When PbLiRbI4 (P21/m, no. 11) is calculated with r2SCAN+rVV10, the mean Bader charge (Rb) is 0.84 e, the mean Bader charge (Li) is 0.88 e, the mean Bader charge (Pb) is 1.06 e and the mean Bader charge (I) is -0.70 e.
When WRb2Br5Cl (Fmm2, no. 42) is calculated with r2SCAN+U+rVV10, the mean Bader charge (Rb) is 0.87 e, the mean Bader charge (W) is 1.89 e, the mean Bader charge (Br) is -0.60 e and the mean Bader charge (Cl) is -0.64 e.
When MgGa8 (I4/mmm) is calculated with r2SCAN meta-GGA, the mean Bader charge (Mg) is 1.55 e and the mean Bader charge (Ga) is -0.19 e.
When La3Mg2Sb6 (C2/m) is calculated with r2SCAN+rVV10, the mean Bader charge (La) is 1.54 e, the mean Bader charge (Mg) is 1.52 e and the mean Bader charge (Sb) is -1.28 e.
When PdNiSc (C2/m, no. 12) is calculated with r2SCAN meta-GGA, the mean Bader charge (Sc) is 1.56 e, the mean Bader charge (Ni) is -0.65 e and the mean Bader charge (Pd) is -0.90 e.
We ran r2SCAN+rVV10 on BiAg2CsS3 (P21/c, no. 14) and found that its mean Bader charge (Cs) is 0.80 e, its mean Bader charge (Ag) is 0.30 e, its mean Bader charge (Bi) is 1.36 e and its mean Bader charge (S) is -0.92 e.
When SnPd4Ba2As3 (P-4m2, no. 115) is calculated with r2SCAN meta-GGA, the mean Bader charge (Ba) is 1.29 e, the mean Bader charge (Pd) is -0.42 e, the mean Bader charge (Sn) is 0.37 e and the mean Bader charge (As) is -0.42 e.
When RbAuSe2O8 (C2/m, no. 12) is calculated with r2SCAN meta-GGA, the mean Bader charge (Rb) is 0.93 e, the mean Bader charge (Au) is 1.34 e, the mean Bader charge (Se) is 2.90 e and the mean Bader charge (O) is -1.01 e.
When ErLiSe2 (R-3m, no. 166) is calculated with r2SCAN meta-GGA, the mean Bader charge (Li) is 0.91 e, the mean Bader charge (Er) is 1.90 e and the mean Bader charge (Se) is -1.40 e.
When CeTiO3Br (C2/m) is calculated with r2SCAN+U, the mean Bader charge (Ce) is 2.12 e, the mean Bader charge (Ti) is 2.38 e, the mean Bader charge (O) is -1.26 e and the mean Bader charge (Br) is -0.74 e.
When Al4AuAg3Sr2 (P-4m2, no. 115) is calculated with r2SCAN meta-GGA, the mean Bader charge (Sr) is 1.39 e, the mean Bader charge (Ag) is -1.59 e, the mean Bader charge (Au) is -1.93 e and the mean Bader charge (Al) is 0.98 e.
We ran r2SCAN+rVV10 on Bi3Sn2Au4 (C2/m, no. 12) and found that its mean Bader charge (Au) is -0.69 e, its mean Bader charge (Sn) is 0.69 e and its mean Bader charge (Bi) is 0.46 e.
When Mn2P2S7 (C2, no. 5) is calculated with r2SCAN meta-GGA, the mean Bader charge (Mn) is 1.25 e, the mean Bader charge (P) is 1.58 e and the mean Bader charge (S) is -0.81 e.
We ran r2SCAN+U on FeCaSbO5 (C2/c, no. 15) and found that its mean Bader charge (Ca) is 1.65 e, its mean Bader charge (Fe) is 1.84 e, its mean Bader charge (Sb) is 3.11 e and its mean Bader charge (O) is -1.32 e.
We ran r2SCAN meta-GGA on Y3Cu4Ga4 (Immm) and found that its mean Bader charge (Y) is 1.66 e, its mean Bader charge (Cu) is -0.50 e and its mean Bader charge (Ga) is -0.74 e.
We ran r2SCAN+rVV10 on TlRbGeOSe2 (C2/m, no. 12) and found that its mean Bader charge (Rb) is 0.83 e, its mean Bader charge (Tl) is 0.51 e, its mean Bader charge (Ge) is 1.60 e, its mean Bader charge (O) is -1.29 e and its mean Bader charge (Se) is -0.83 e.
We ran r2SCAN+rVV10 on Bi2PtSr6 (P-62m, no. 189) and found that its mean Bader charge (Sr) is 1.23 e, its mean Bader charge (Pt) is -3.10 e and its mean Bader charge (Bi) is -2.13 e.
We ran r2SCAN meta-GGA on SnAg3 (Pmm2, no. 25) and found that its mean Bader charge (Ag) is -0.08 e and its mean Bader charge (Sn) is 0.23 e.
We ran r2SCAN meta-GGA on Ga2Au5Ba (Pnma, no. 62) and found that its mean Bader charge (Ba) is 1.40 e, its mean Bader charge (Au) is -0.54 e and its mean Bader charge (Ga) is 0.66 e.
We ran r2SCAN meta-GGA on PtFe2 (C2/m, no. 12) and found that its mean Bader charge (Fe) is 0.38 e and its mean Bader charge (Pt) is -0.75 e.
We ran r2SCAN meta-GGA on CoZrSc2 (Imm2, no. 44) and found that its mean Bader charge (Sc) is 1.21 e, its mean Bader charge (Zr) is -0.24 e and its mean Bader charge (Co) is -2.18 e.
We ran r2SCAN+rVV10 on RhCaSr3 (C2221, no. 20) and found that its mean Bader charge (Sr) is 0.69 e, its mean Bader charge (Ca) is 0.93 e and its mean Bader charge (Rh) is -2.99 e.
We ran r2SCAN+rVV10 on Ba3OS2 (C2/c, no. 15) and found that its mean Bader charge (Ba) is 1.46 e, its mean Bader charge (O) is -1.44 e and its mean Bader charge (S) is -1.47 e.
When OsCuLi4O6 (C2, no. 5) is calculated with r2SCAN+U, the mean Bader charge (Li) is 0.90 e, the mean Bader charge (Cu) is 1.18 e, the mean Bader charge (Os) is 2.51 e and the mean Bader charge (O) is -1.22 e.